When intergranular diffusion of Si along the Σ9 (114)[1-10] symmetric tilt boundary in bcc Mo is calculated with RPBE (remark: the same calculation in r2SCAN missed its lab check; may depend on the cell's width), the Si interstitial/interstitialcy migration energy, [22-1] direction is 2.89 eV.
We ran RPBE on Si diffusion along the coincidence interface of Cu(111) with Si-terminated 3C-SiC(111) (13:9 lattice match, 13.9° rotation, strains of -1.4% and -1.4% in SiC) (remark: the same calculation in r2SCAN missed its lab check; an idealized interface; may depend on the cell's width) and found that its Si interstitial/interstitialcy migration energy, [-101] direction is 0.79 eV and its Si interstitial/interstitialcy migration energy, [1-21] direction is 0.79 eV.